We ran r2SCAN meta-GGA on an H atom (neighbours In at 1.88 Å (which has 5 O), Ga at 1.95 Å (4 O); nearest O at 2.49 and 2.55 Å) at interstitial H (charge -1; as H on metal; nearest metals In at 1.9 Å, Ga at 2.0 Å, Zn at 2.6 Å, Ga at 3.1 Å and Zn at 3.4 Å) in InGaZnO₄ (amorphous) (remark: such values missed their lab check, which had only other elements; a learned potential made the glass; usually not the lowest form at this charge) and found that its ²H C_Q is 0.034 MHz and its EFG asymmetry parameter η is 0.74.

We ran r2SCAN meta-GGA on an H atom (neighbours In at 1.92 Å (which has 5 O), Zn at 2.04 Å (3 O), In at 2.13 Å (5 O); nearest O at 2.33 and 2.60 Å) at an O vacancy holding one H (charge -1; as H on metal; the missing O was bonded to 2 In and 2 Zn; nearest metals Zn at 2.0 Å, In at 2.1 Å, In at 2.3 Å, Zn at 2.4 Å and Ga at 2.7 Å) in amorphous oxide with a metal composition of In:Ga:Zn = 2:1:2 (remark: such values missed their lab check, which had only other elements; a learned potential made the glass; it may ionize in a larger cell; metals trap two of the electrons, and in HSE06 such forms are almost never as stable as charge +1) and found that its ²H C_Q is -0.030 MHz and its EFG asymmetry parameter η is 0.87.

We ran HSE06 on r²SCAN geometries on an H atom (of a hydroxyl; nearest O at 1.013 and 1.54 Å; its O has Ga at 1.92 Å (which has 5 O), In at 2.21 Å (4 O), In at 2.65 Å (7 O)) at interstitial H (charge -1; as a hydroxyl; nearest metals Ga at 2.3 Å, In at 2.5 Å, In at 2.7 Å, In at 2.7 Å and In at 2.9 Å) in non-crystalline In-Ga oxide of metal composition In:Ga = 1:1 (remark: such values missed their lab check, which had only other elements; a learned potential made the glass; metals trap two of the electrons, and in HSE06 such forms are almost never as stable as charge +1) and found that its ²H C_Q is 0.159 MHz and its EFG asymmetry parameter η is 0.11.

When an H atom (of a hydroxyl; nearest O at 0.997 and 1.74 Å; its O has In at 2.26 Å (which has 5 O), In at 2.27 Å (6 O), In at 2.31 Å (4 O)) at an O vacancy holding two H (charge +2; as one H on metal and a hydroxyl; the missing O was bonded to 3 In; nearest metals In at 2.0 Å, In at 2.2 Å, In at 2.2 Å, Ga at 3.0 Å and Zn at 3.1 Å) in amorphous In-Ga-Zn oxide (In:Ga:Zn = 4:2:3) is calculated with r2SCAN meta-GGA (remark: such values missed their lab check, which had only other elements; a learned potential made the glass), the ²H C_Q is 0.201 MHz and the EFG asymmetry parameter η is 0.07.